At the HSE level, the (001) face of rock-salt LiCl (12.9 Å film) shows a valence band maximum below the vacuum level of 8.06 eV.